DFT results

LaZn2GaAl (No. 44) | MACE-MPA-0 (machine-learned potential) (remark: without LO-TO splitting) | highest zone-center phonon 249 cm⁻¹
RuCo2Ni2 (No. 166), (0001) biaxial strain, ε = +1.6% | MACE-MPA-0 (machine-learned potential) | energy relative to the unstrained cell 8.840 meV/atom | mean in-plane stress, positive in tension 7.180 GPa
ordered Mg0.25Cd0.5Hg0.25Te (No. 10) | vdW-DF3-opt1 (remark: doubtful: it includes the strain energy of another functional's geometry) | formation energy -0.3 eV per atom
Rb2NaCaF6 (No. 225) | GGA-PBEsol | lowest optical phonon at the zone centre (negative if imaginary) -52.26 cm⁻¹
BaB2ZrO6 (R-3) | GGA-PBEsol | lowest optical phonon at the zone centre (negative if imaginary) 72.16 cm⁻¹
NaMgVO4 (No. 63) | MS1 | hole mass (harmonic mean over directions) 2.952 m_e
Ga2AlAs3 (No. 164) | rSCAN | density of states within about 0.2 eV of the Fermi level 0.467 states/eV per atom
CdHg2Zn3S6 (No. 25) | Stillinger-Weber (force field) | volume 22 Å³ per atom
NbCo5 (No. 65), in the NbIr5 lattice | r2SCAN meta-GGA (remark: without LO-TO splitting) | highest zone-center phonon 167 cm⁻¹
AgAsN2 (I-42d) | r2SCAN meta-GGA | highest zone-centre vibration of the computed cell 861.2 cm⁻¹
ordered Al0.25In0.25Ga0.5As0.75Sb0.25 (No. 38), (001) biaxial strain, ε = +4.5% | HSE06 hybrid DFT | calculated band gap 0.3 eV
ordered Ba0.5Ca0.5NiSi (No. 99) | GGA-PBEsol | volume 22 Å³ per atom
Ag2ScBO4 (No. 82) | vdW-DF3-opt2 | volume 12 Å³ per atom
NiAs-type AlP (No. 194), 2 GPa | GGA-PBEsol | lowest optical phonon at the zone centre (negative if imaginary) 198.6 cm⁻¹
CaMg5Bi4 (No. 164) | PET-OMAD-S (machine-learned potential) | volume 28 Å³ per atom
RbPtO6Cl (No. 149), [0001] axis strained by +1%, remaining dimensions unchanged | SevenNet-0 (machine-learned potential) | energy relative to the unstrained cell 0.299 meV/atom | uniaxial stress, positive in tension 0.625 GPa
Al2Ni3As (R-3m) | MACE-MPA-0 (machine-learned potential) | formation energy -0.3 eV per atom
ordered TiPtSn0.75Si0.25 (No. 25) | GGA-PBEsol | lowest optical phonon at the zone centre (negative if imaginary) 75.77 cm⁻¹
ZrWC (No. 189) | r2SCAN meta-GGA | volume 13 Å³ per atom
Sc3Zn (No. 139) | GGA-PBEsol | density of states within about 0.2 eV of the Fermi level 1.629 states/eV per atom | mean Fermi velocity 1.777 10⁵ m/s | Drude plasma energy (mean over directions) 3.236 eV | Drude plasma energy (in the basal plane) 3.042 eV | Drude plasma energy (along c) 3.594 eV | resistivity times mean free path, ρλ (mean over directions) 10.88 10⁻¹⁶ Ω m²
Zn6Se2Te3S (No. 1) | DSH | calculated band gap 2.4 eV
LaAg3Si (No. 107) | DFT-LDA | density of states within about 0.2 eV of the Fermi level 0.633 states/eV per atom
CaMgRb2I6 (No. 6) | rVV10 | volume 41 Å³ per atom
HBr phase III, 0.5 GPa | SCAN0 | calculated smallest direct gap 6.989 eV
D022 VPd3 (I4/mmm) | r2SCAN meta-GGA | lattice constant a 3.856 Å | lattice constant c 7.785 Å | density 10.62 g/cm³ | mean distance to the nearest neighbour 2.726 Å | shortest distance from V to its first shell of neighbours 2.726 Å | longest distance from V to its first shell of neighbours 2.739 Å; vs experiment: a = 3.847, c = 7.753 Å (D022)
CoNiB2 (No. 31) | GGA-PBEsol | bulk modulus 304 GPa
zinc-blende CdS, -2% strain applied along the [001] axis | HISS | calculated smallest direct gap 2.521 eV; vs experiment: unstrained CdS (cubic, F-43m): band gap 2.5 eV (direct)
TaMo2 (No. 63) | PET-OMAD-S (machine-learned potential) | lowest optical phonon at the zone centre (negative if imaginary) 115.8 cm⁻¹
Ti2TaC2 (No. 15) | GGA-PBEsol (remark: without LO-TO splitting) | highest zone-center phonon 692 cm⁻¹
BaMg2Si2 (No. 139) | r2SCAN meta-GGA (remark: doubtful: two programs disagree under PBEsol) | Drude plasma energy (mean over directions) 1.950 eV | Drude plasma energy (along c) 1.644 eV | resistivity times mean free path, ρλ (along c) 81.13 10⁻¹⁶ Ω m²
Ba2CaZnO4 (No. 65) | r2SCAN meta-GGA | mean electronic relative permittivity 4.218 | long-wavelength refractive index (mean over directions) 2.054
LiTaRuSi (No. 216) | r2SCAN meta-GGA | formation energy -0.6 eV per atom